Computed values

With r2SCAN+rVV10, we obtain for P at the Mo(110)/bilayer graphene coincidence interface (most stable site, one solute atom per 1.12 nm², matched at 16:22 surface cells, rotated by 6.2°, graphene strained by -0.1% and -2.6%) (remark: an idealized interface, with no sites tried inside the graphene) a solute-to-nearest-Mo distance for the P solute of 2.54 Å, a solute-to-nearest-C distance for the P solute of 3.33 Å, a Bader charge of solute P of -0.99 e, a Hirshfeld magnetic moment on the P solute atom of 0.00 Bohr magnetons and a phosphorus solute atomic volume from Voronoi analysis of 16.4 Å^3.